{"formula": "BaLaZnNbO6", "sg": "P1, #1", "xc": "GGA-PBEsol", "shear modulus (Hill average) [GPa]": 57.20, "Young's modulus (Hill average) [GPa]": 151.6, "Poisson's ratio (Hill average)": 0.326, "longitudinal speed of sound in a polycrystal [km/s]": 5.717, "transverse speed of sound in a polycrystal [km/s]": 2.908}
{"formula": "Ca3Zr2TiN6", "sg": "C2/m, #12", "xc": "GGA-PBEsol", "shear modulus (Hill average) [GPa]": 134.3, "Young's modulus (Hill average) [GPa]": 322.5, "Poisson's ratio (Hill average)": 0.201, "longitudinal speed of sound in a polycrystal [km/s]": 8.612, "transverse speed of sound in a polycrystal [km/s]": 5.271}
{"formula": "ScAu2Ga", "sg": "Fm-3m", "xc": "PET-OMAD-S (machine-learned potential)", "shear modulus (Hill average) [GPa]": 14.86, "Young's modulus (Hill average) [GPa]": 42.72, "elastic constant C11 [GPa]": 119.7, "elastic constant C12 [GPa]": 110.6, "elastic constant C44 [GPa]": 30.95, "Poisson's ratio (Hill average)": 0.437}
{"formula": "orthorhombic iron diselenide", "case": "external pressure of 4 GPa", "xc": "PET-OMAD-S (machine-learned potential)", "shear modulus (Hill average) [GPa]": 94.29, "Young's modulus (Hill average) [GPa]": 231.6, "Poisson's ratio (Hill average)": 0.228, "longitudinal speed of sound in a polycrystal [km/s]": 5.904, "transverse speed of sound in a polycrystal [km/s]": 3.505, "elastic Debye temperature [K]": 464.3, "observed": "FeSe2 (Pnnm) at ambient pressure: Debye temperature = 366 K (calorimetric, low-temperature limit)"}